DFT results

Formula & System & Functional & Remark & ε$_∞$,⊥ & ε$_{zz}$^∞ (z ∥ c) \\
\hline
wurtzite-type Al$_{0.75}$Sc$_{0.25}$N with lutetium substituted on 12.5% of the cation sites & 0 GPa, Al$_{30}$Sc$_{12}$Lu$_6$N$_{48}$ quasirandom supercell, single configuration & PBEsol & the same calculation in r2SCAN+rVV10 missed its lab check & 5.52 & 5.86 \\
wurtzite-type GaN with scandium substituted on 45.8% of the cation sites & 0 GPa, Ga$_{26}$Sc$_{22}$N$_{48}$ quasirandom supercell, single configuration & PBEsol & the same calculation in r2SCAN+rVV10 missed its lab check & 6.35 & 6.62 \\
wurtzite GaN with Mg on 8.33% of the cation sites and O on 8.33% of the anion sites & stress-free, one quasi-random Ga44Mg4N44O4 cell & PBEsol & the same calculation in r2SCAN+rVV10 missed its lab check & 5.65 & 5.82 \\
wurtzite GaN co-doped with Ca (8.33% of cation sites) and Hf (8.33% of cation sites) & (0001)-oriented film at 0% biaxial strain, single Ga$_{40}$Ca$_4$Hf$_4$N$_{48}$ special quasirandom structure & r2SCAN & the same calculation in r2SCAN+rVV10 missed its lab check & 5.63 & 5.80 \\
wurtzite AlN co-doped with Zn (16.7% of cation sites) and Si (16.7% of cation sites) & (0001)-oriented film at -2% biaxial strain, single Al$_{32}$Zn$_8$Si$_8$N$_{48}$ special quasirandom structure & PBEsol & the same calculation in r2SCAN+rVV10 missed its lab check & 4.81 & 5.11 \\
wurtzite AlN with Ca on 8.33% of the cation sites and Zr on 8.33% of the cation sites & (0001) film at -3% biaxial strain, one quasi-random Al40Ca4Zr4N48 cell & r2SCAN & the same calculation in r2SCAN+rVV10 missed its lab check & 4.65 & 4.90 \\
wurtzite Al0.75Sc0.25N with Ga on 25% of the cation sites & stress-free, one quasi-random Al24Sc12Ga12N48 cell & r2SCAN & the same calculation in r2SCAN+rVV10 missed its lab check & 5.05 & 5.24 \\
wurtzite AlN co-doped with Be (12.5% of cation sites) and Zr (12.5% of cation sites) & 0 GPa, Al$_{36}$Be$_6$Zr$_6$N$_{48}$ quasirandom supercell, single configuration & r2SCAN+rVV10 & this method missed its lab check & 4.84 & 5.05 \\
wurtzite GaN co-doped with Li (12.5% of cation sites) and Si (25% of cation sites) & 0 GPa, Ga$_{30}$Si$_{12}$Li$_6$N$_{48}$ quasirandom supercell, single configuration & PBEsol & the same calculation in r2SCAN+rVV10 missed its lab check & 5.41 & 5.63 \\
wurtzite GaN co-doped with Ca (8.33% of cation sites) and Ge (8.33% of cation sites) & 0 GPa, Ga$_{40}$Ca$_4$Ge$_4$N$_{48}$ quasirandom supercell, single configuration & PBEsol & the same calculation in r2SCAN+rVV10 missed its lab check & 6.04 & 6.21 \\
wurtzite-type GaN with lutetium substituted on 41.7% of the cation sites & 0 GPa, Ga$_{28}$Lu$_{20}$N$_{48}$ quasirandom supercell, single configuration & r2SCAN & the same calculation in r2SCAN+rVV10 missed its lab check & 5.85 & 5.99 \\
wurtzite AlN with Mg on 12.5% of the cation sites and Zr on 12.5% of the cation sites & stress-free, one quasi-random Al36Mg6Zr6N48 cell & LDA & the same calculation in r2SCAN+rVV10 missed its lab check & 5.11 & 5.41 \\